First-principles data

When an In atom (with a share of the trapped electrons; neighbours O at 2.12, 2.13 and 2.14 Å; nearest metal In at 2.88 Å; 1.76 Å from the defect) at an O vacancy (charge 0; the missing O was bonded to 3 In; nearest metals In at 1.8 Å, In at 2.0 Å, In at 2.6 Å, In at 3.5 Å and In at 3.8 Å) in amorphous In2O3 is calculated with r2SCAN (remark: not checked against measurements; a learned potential made the glass; the structure isn't a minimum in HSE06; with the core hole its sign may differ), the initial-state indium 1s core-electron binding energy minus its mean value in the film without defects is 0.39 eV and the defect-induced initial-state shift in the In 1s binding energy of the same atom is 0.55 eV.

We ran r2SCAN on silicon carbide (P63mc) (6H polytype, in tension along [0001], other stresses relaxed) and found that its relative change in volume ΔV/V0 under 1% tensile strain is 0.8 %, its relative change in volume ΔV/V0 under 2.5% tensile strain is 2.1 %, its relative change in volume ΔV/V0 under 5% tensile strain is 4.4 %, its relative change in volume ΔV/V0 under 7.5% tensile strain is 6.7 %, its relative change in volume ΔV/V0 under 10% tensile strain is 9.1 % and its relative change in volume ΔV/V0 under 12.5% tensile strain is 11.5 %.